According to rev-vdW-DF2, the band of the symmetric Si-C stretch of CH3 bonded to Si (one mode per cell) at the reacting site after the step N-H* + SiMe3(NMe2) → N-SiMe3* + HNMe2 on aminated monoclinic HfO2(001) with 3.8 bridging NH2 and 3.8 bridging OH per nm² (1.1 nm² surface cell) (remark: not checked against measurements; the product may have lower forms) has a surface-normal component of the infrared intensity per cell of 0.0 km/mol.